DFT results

According to r2SCAN+rVV10, one Mn atom on free-standing pristine monolayer 1H-WSe2, at 6% biaxial tension (where it lands) (remark: this method missed its lab check) has a distance from the sheet's mid-plane of 3.24 Å.

According to LAK on r2SCAN geometries, an In atom (bonded to 5 O at 2.07 to 2.31 Å) in amorphous In-Ga-Zn oxide (In:Ga:Zn = 10:1:1) (defect-free, quenched sample 7) (remark: such values missed their lab check, which had only other elements; a learned potential made the glass) has a quadrupole coupling C_Q of ¹¹⁵In of -166 MHz.